Q: What does r2SCAN+rVV10 give for SnHgAg₂SeS₃(001) surface (Cm)?
A: The E_surf is 0.38 J m-2.

Q: What does the study of adsorption in HSE06+D4 (starting from r2SCAN's structures) give for the (10-10) surface of Hf5TiN6 (P-3m1)?
A: The E_ads of CO (HSE06+D4) is -1.315 eV.

Q: What does r2SCAN+U give for Sr15Cu8MgIr8O48 (P1)?
A: The volume per atom is 12.3 Å³/atom.

Task: estimate the r2SCAN+rVV10 result for Na₄Ge₂Te₅(011) surface (P1̄).
Answer: E_surf 0.34 J m-2

Q: What does DFT (r2SCAN) give for YIn5 (Cmmm)?
A: The magnetization M is 0.00 μB per atom.

Q: What does hybrid DFT (HSE06) give for orthorhombic Bi₂SiO₅ (Cmc2₁)?
A: The min[E_CB2(k) − E_CB1(k)] for k near the CBM (HSE06, up to 5 eV) is 0.40 eV.

Task: estimate the a learned potential, on slabs that it relaxed and DFT didn't result for Y₄BBr₅ (C2/m).
Answer: mean surface energy γ of the equilibrium morphology (slabs relaxed by ML force field, not by DFT) 0.34 J m-2, fractional contribution of the dominant facet family to the Wulff surface area, using MLFF-relaxed rather than DFT-relaxed slabs 49 %, flatness of the Wulff polyhedron based on surface slabs relaxed only with a machine-learned force field 1.379, elongation of the Wulff construction from slabs optimized with a machine learning interatomic potential but not with DFT 2.38 and ECS sphericity from MLFF-relaxed slabs without DFT relaxation 0.75

Task: estimate the DFT (PBEsol) result for Ta₃Ge₂ (P4/mbm).
Answer: magnetization M 0.00 μB per atom

Task: estimate the DFT (r2SCAN) result for Bi₃Ba₅ (P6₃/mcm).
Answer: D_calc 6.03 g/cm3, E_hull (compound itself excluded from the hull) -37 meV/atom and atomization energy per atom 3.28 eV per atom
When it is measured, the density is 6.31 g/cm³ (Mn5Si3 type, X-ray diffraction).

Q: What does DFT (r2SCAN) give for LaHfN2 (R-3m)?
A: The incompressibility is 195 GPa.

Task: estimate the vdW-DF-cx result for Bi₂OSe₂ (P4/nmm).
Answer: volume per atom 23.8 Å³/atom

Task: estimate the DFT (r2SCAN) result for Ta₂HfC₃ (Immm).
Answer: volume per atom 11.5 Å³/atom

Task: estimate the hybrid DFT (HSE06) result for thortveitite-type Sc2Ge2O7 (C2/m).
Answer: theoretical minimum direct energy gap 6.40 eV, D_calc 4.21 g/cm3 and E_hull (compound itself excluded from the hull) -7 meV/atom

Q: What does DFT (r2SCAN) give for GaCuNb (Amm2)?
A: The magnetization M is 0.00 μB per atom.

Q: What does DFT (PBEsol) give for Ni₃CoGe₄ (Pm)?
A: The formation energy is -0.36 eV per atom.

Q: What does r2SCAN+rVV10 give for Nb₂CaBa₃O₉ (P3̄m1)?
A: The magnetization M is 0.00 μB per atom.

Q: What does DFT (r2SCAN) give for the (001) surface of Zr5Co4Ni (P4/mmm) (remark: on the Zr side of (001), nearest to Zr)?
A: The dissociation barrier of adsorbed H₂O (r2SCAN) is 0.20 eV and the TS energy for H₂O bond scission calculated with the r2SCAN meta-GGA is -0.661 eV.

Task: estimate the hybrid DFT (HSE06) result for chalcopyrite LiInSe2 (I-42d).
Answer: magnetization M 0.00 μB per atom

Q: What does r2SCAN+rVV10 give for InGd₃O₆ (R3̄)?
A: The formation energy is -3.30 eV per atom.

Q: What does r2SCAN+U give for MnCeBa₂O₅ (Imma)?
A: The formation energy is -3.04 eV per atom.

Task: estimate the a learned potential, on slabs that it relaxed and DFT didn't result for MnCoB3 (Cmcm).
Answer: mean surface energy γ of the equilibrium morphology (slabs relaxed by ML force field, not by DFT) 2.41 J m-2, fractional contribution of the dominant facet family to the Wulff surface area, using MLFF-relaxed rather than DFT-relaxed slabs 63 %, flatness of the Wulff polyhedron based on surface slabs relaxed only with a machine-learned force field 1.071, elongation of the Wulff construction from slabs optimized with a machine learning interatomic potential but not with DFT 1.11 and ECS sphericity from MLFF-relaxed slabs without DFT relaxation 0.92

Task: estimate the DFT (r2SCAN) result for Os₂TmSi₂ (I4/mmm).
Answer: volume per atom 16.4 Å³/atom

Q: What does DFT (r2SCAN) give for NiYbH₃ (Pm3̄m)?
A: The magnetization M is 0.00 μB per atom.

Q: What does DFT (r2SCAN) give for GaAgO₂ (Pna2₁)?
A: The magnetization M is 0.00 μB per atom.